{"formula": "B at a (101̄1)[12̄10] STGB in hcp Ru", "case": "interstitial segregant, 7.6 atoms/nm² of boundary", "xc": "r2SCAN", "remark": "the solute changed the boundary's structure", "shortest B-Ru distance [Å]": 2.02, "Bader charge of the B solute [e]": -0.02, "expansion normal to the boundary, relative to the clean one [Å]": 0.46}
{"formula": "interstitially B-doped Σ5 (210)[001] symmetric tilt GB in CsCl-type RuAl", "case": "2.51 solutes per nm² of boundary", "xc": "r2SCAN", "remark": "the solute changed the boundary's structure", "shortest B-Ru distance [Å]": 2.16, "shortest B-Al distance [Å]": 2.28, "expansion normal to the boundary, relative to the clean one [Å]": 0.13}